Relaxed structures from a DFT study of Ni(dmap)2 adsorbed on Al/Ni-terminated NiAl(110) precovered with 12.2 Al per nm²

They can include metastable forms and reference structures, such as a clean host or a free molecule. Learned potentials proposed many of the starting structures, and made any amorphous part.

A slab (Al76C10H24N2Ni57O2, net moment 1.1 μB), relaxed in rev-vdW-DF2 with the first 56 atoms held:
171
Lattice="14.112 0 0 -4.704 11.6418 0 0 0 30" pbc="T T F"
Ni 0 0 6
Ni 7.056 0 6
Al 4.704 0.832 6
Al 11.76 0.832 6
Ni 2.352 1.663 6
Ni 9.408 1.663 6
Al 0 2.495 6
Al 7.056 2.495 6
Ni 4.704 3.326 6
Ni 11.76 3.326 6
Al 2.352 4.158 6
Al 9.408 4.158 6
Ni 0 4.989 6
Ni 7.056 4.989 6
Al -2.352 5.821 6
Al 4.704 5.821 6
Ni 2.352 6.652 6
Ni 9.408 6.652 6
Al 0 7.484 6
Al 7.056 7.484 6
Ni -2.352 8.316 6
Ni 4.704 8.316 6
Al 2.352 9.147 6
Al 9.408 9.147 6
Ni 0 9.979 6
Ni 7.056 9.979 6
Al -2.352 10.81 6
Al 4.704 10.81 6
Ni 3.528 0 8.037
Ni 10.584 0 8.037
Al 1.176 0.832 8.037
Al 8.232 0.832 8.037
Ni 5.88 1.663 8.037
Ni 12.936 1.663 8.037
Al 3.528 2.495 8.037
Al 10.584 2.495 8.037
Ni 1.176 3.326 8.037
Ni 8.232 3.326 8.037
Al -1.176 4.158 8.037
Al 5.88 4.158 8.037
Ni 3.528 4.989 8.037
Ni 10.584 4.989 8.037
Al 1.176 5.821 8.037
Al 8.232 5.821 8.037
Ni -1.176 6.652 8.037
Ni 5.88 6.652 8.037
Al 3.528 7.484 8.037
Al 10.584 7.484 8.037
Ni 1.176 8.316 8.037
Ni 8.232 8.316 8.037
Al -1.176 9.147 8.037
Al 5.88 9.147 8.037
Ni -3.528 9.979 8.037
Ni 3.528 9.979 8.037
Al 1.176 10.81 8.037
Al 8.232 10.81 8.037
Ni -0.002 0.001 10.044
Ni 9.38 1.694 10.008
Ni 11.768 3.323 10.006
Ni 0.006 4.984 10.01
Ni 2.341 6.634 10.01
Ni -2.356 8.323 10.03
Ni 4.7 8.355 10.032
Al 9.389 9.136 10.044
Al -2.342 10.828 10.031
Al 11.751 0.822 10.106
Al 4.727 0.865 10.112
Ni 2.379 1.683 10.069
Al 0.012 2.484 10.106
Al 7.023 2.498 10.122
Ni 4.698 3.353 10.107
Al 2.356 4.144 10.107
Al 9.397 4.17 10.088
Ni 7.046 4.969 10.109
Al -2.347 5.833 10.085
Al 4.716 5.829 10.083
Ni 9.393 6.635 10.062
Al -0.001 7.488 10.101
Al 7.041 7.467 10.084
Al 2.327 9.142 10.081
Ni 0.016 10.006 10.059
Ni 7.042 9.968 10.053
Al 4.724 10.838 10.079
Ni 2.343 11.638 10.065
Al 8.257 0.841 12.021
Al 10.59 2.481 11.971
Al -1.166 4.151 11.988
Al 1.184 5.802 12.013
Al 3.489 7.503 11.974
Al 10.58 7.487 12.047
Al -1.193 9.138 12.018
Ni -3.521 9.989 12.007
Ni 3.537 10.004 12.044
Al 8.219 10.808 12.047
Al 1.169 0.838 12.058
Ni 3.583 5.014 12.131
Ni 8.233 8.31 12.091
Al 5.84 9.123 12.12
Ni -1.189 11.628 12.057
Ni 12.929 1.639 12.235
Al 3.563 2.531 12.198
Ni 8.194 3.337 12.178
Al 5.875 4.15 12.239
Ni 10.589 5.032 12.153
Al 8.215 5.797 12.165
Ni 5.897 6.639 12.185
Ni -1.187 6.654 12.236
Al 1.219 10.819 12.161
Ni 1.212 3.288 12.282
Ni 1.121 8.331 12.261
Ni 5.884 11.577 12.32
Ni 5.849 1.636 12.398
Al 9.704 3.776 14.109
Al 9.433 9.238 14.096
Al -2.391 10.774 14.087
Al 7.397 2.179 14.215
Al 2.268 4.626 14.234
Al 4.396 6.396 14.184
Al 7 7.521 14.244
Al 2.848 8.829 14.184
Al 4.635 0.749 14.325
Al 11.227 1.435 14.322
Al -0.409 3.096 14.322
Al -2.035 5.264 14.272
Al 4.147 11.212 14.27
Al 13.779 0.391 14.442
Al 0.446 6.769 14.361
Al -2.1 7.95 14.427
Al 0.158 9.479 14.373
Al 2.023 1.911 14.516
Al 6.845 10.305 14.492
Al 9.588 6.5 14.556
O 6.781 2.778 15.796
H 7.318 4.786 15.768
O 5.015 0.719 16.12
C 7.028 4.002 16.497
H 4.965 4.625 16.458
H -1.293 11.126 16.616
H 9.103 3.591 16.709
H 0.692 9.912 16.933
H 2.924 10.044 16.915
C 4.235 0.042 17.111
Ni 6.73 1.277 17.096
C 5.755 4.442 17.202
H 9.751 1.529 17.347
C 8.243 3.75 17.382
H 2.936 1.716 17.517
C 0.441 10.631 17.731
H 5.921 5.376 17.764
H 5.384 3.662 17.883
H 8.479 4.626 18.015
C 2.817 10.218 17.994
C 3.611 1.046 18.071
N 8.097 2.521 18.219
N 1.731 11.199 18.236
C 9.415 1.861 18.339
H 3.765 10.615 18.379
H 4.382 1.672 18.546
H 2.597 9.256 18.498
H -0.073 10.071 18.535
H 10.17 2.551 18.765
H 3.03 0.531 18.853
H 9.329 0.987 18.999
H 6.654 3.388 19.515
C 7.642 2.917 19.568
C 1.632 11.405 19.696
H 5.588 0.528 19.931
H 8.353 3.639 20.016
H 7.312 0.075 20.087
H 7.583 2.042 20.222
H 1.35 10.46 20.198
